[r2SCAN] tetragonal Al3Os2 (I4/mmm), Al_i center (remark: not checked against measurements; a lower path may exist; uses lower magnetic states in which it wasn't relaxed): pressure derivative of the migration enthalpy, ∂Hm/∂p, for hops along c = 1.6 Å³, Vineyard attempt frequency along c = 1.2 THz, magnitude of the imaginary frequency at the saddle point along c = 3.4 THz
[r2SCAN] cubic LiAl3 (Pm-3m), Al_i center (remark: not checked against measurements; its lowest form is Al on Li's site plus Li interstitial): migration volume = 29.6 Å³, magnitude of the imaginary frequency at the saddle point = 0.1 THz
[r2SCAN] tetragonal AlRe2 (I4/mmm), substitutional Al on the Re sublattice paired with a single Re vacancy (remark: not checked against measurements; uses lower magnetic states in which it wasn't relaxed): migration volume in the basal plane = 3.1 Å³, ν* (Vineyard), ⊥ c = 39 THz, magnitude of the imaginary frequency at the saddle point for basal-plane migration = 1.9 THz
[r2SCAN] monoclinic AlCu (C2/m), substitutional Al on the Cu sublattice paired with a single Cu vacancy, beta = 125° (remark: not checked against measurements; a lower path may exist): migration volume ΔVm (∥ a) = 2.5 Å³, effective attempt frequency ν* from the Vineyard formula, a direction = 27 THz, imaginary mode frequency at the transition state (absolute value), hop along a = 3.3 THz
[r2SCAN] tetragonal NbAl3 (I4/mmm), Vac_Al center, Al3Ti-type structure (remark: not checked against measurements): pressure derivative of the migration enthalpy, ∂Hm/∂p, for hops along c = 3.1 Å³, Vineyard attempt frequency along c = 7.9 THz, magnitude of the imaginary frequency at the saddle point along c = 4.6 THz
[r2SCAN] orthorhombic ZrSi2 (Cmcm), substitutional Zr on the Si sublattice paired with a single Si vacancy (remark: not checked against measurements): pressure derivative of the migration enthalpy, ∂Hm/∂p, for hops along c = 5.8 Å³, Vineyard attempt frequency along c = 35 THz, magnitude of the imaginary frequency at the saddle point along c = 3.7 THz
[r2SCAN] tetragonal Al3Ru2 (I4/mmm), Ru_i center (remark: not checked against measurements; a lower path may exist; uses lower magnetic states in which it wasn't relaxed): migration volume in the basal plane = -0.6 Å³, ν* (Vineyard), ⊥ c = 3.7 THz, magnitude of the imaginary frequency at the saddle point for basal-plane migration = 1.8 THz
[r2SCAN] CoSi2 (Fm-3m), Si vacancy (remark: not checked against measurements): migration volume = 2.9 Å³, magnitude of the imaginary frequency at the saddle point = 5.2 THz